Calculated properties

Within r²SCAN, a Ga atom (with a share of the trapped electrons; neighbours O at 1.84, 1.94 and 2.00 Å; nearest metal Ga at 2.46 Å; 1.52 Å from the defect) at an O vacancy (charge 0; the missing O was bonded to 3 Ga; nearest metals Ga at 1.5 Å, Ga at 1.6 Å, Ga at 2.1 Å, Ga at 3.6 Å and Ga at 3.7 Å) in a-Ga-Zn-O (cation ratio Ga:Zn = 5:1) (remark: a learned potential made the glass) is found to have a change in s-orbital occupation in the atomic sphere relative to the same atom in the defect-free structure of 0.11.
Within r²SCAN, an In atom (with a share of the trapped electrons; neighbours O at 2.11, 2.21, 2.27 and 2.59 Å; H at 2.08 Å; nearest metal In at 2.84 Å; 1.55 Å from the defect) at an O vacancy holding one H (charge -1; as H on metal; the missing O was bonded to 2 In and 1 Zn; nearest metals In at 1.5 Å, In at 1.8 Å, Zn at 2.1 Å, Ga at 3.3 Å and Zn at 3.5 Å) in underdense amorphous InGaZnO₄ of density 5.24 g/cm³ (remark: a learned potential made the glass; it may ionize in a larger cell; metals trap two of the electrons, and in HSE06 such forms are almost never as stable as charge +1) is found to have a change in s-orbital occupation in the atomic sphere relative to the same atom in the defect-free structure of 0.06.
Within r²SCAN, a Zn atom (with a share of the trapped electrons; neighbours O at 1.91 and 1.91 Å; nearest metal Ga at 2.45 Å; 1.52 Å from the defect) at an O vacancy (charge 0; the missing O was bonded to 1 Ga and 3 Zn; nearest metals Zn at 1.5 Å, Ga at 1.6 Å, Zn at 2.0 Å, Zn at 2.7 Å and Zn at 3.5 Å) in amorphous In-Ga-Zn oxide (In:Ga:Zn = 1:3:6) (remark: a learned potential made the glass) is found to have a change in s-orbital occupation in the atomic sphere relative to the same atom in the defect-free structure of 0.07.
Within r²SCAN, a Ga atom (with a share of the trapped electrons; neighbours O at 1.91, 1.91 and 1.98 Å; nearest metal In at 2.68 Å; 2.96 Å from the defect) at interstitial H (charge -1; as a hydroxyl; nearest metals Ga at 2.4 Å, Zn at 2.4 Å, In at 2.7 Å, Ga at 3.0 Å and Ga at 3.0 Å) in amorphous oxide with a metal composition of In:Ga:Zn = 1:3:2 (remark: a learned potential made the glass; metals trap two of the electrons, and in HSE06 such forms are almost never as stable as charge +1) is found to have a change in s-orbital occupation in the atomic sphere relative to the same atom in the defect-free structure of 0.13.
Within r²SCAN, a Ga atom (with a share of the trapped electrons; neighbours O at 1.83, 1.98 and 2.03 Å; nearest metal In at 2.71 Å; 1.55 Å from the defect) at an O vacancy (charge 0; the missing O was bonded to 1 In and 2 Ga; nearest metals In at 1.2 Å, Ga at 1.6 Å, Ga at 3.2 Å, Ga at 3.3 Å and Ga at 3.4 Å) in amorphous oxide with a metal composition of In:Ga:Zn = 1:4:1 (remark: a learned potential made the glass; includes a lasting rearrangement of the glass) is found to have a change in s-orbital occupation in the atomic sphere relative to the same atom in the defect-free structure of 0.10.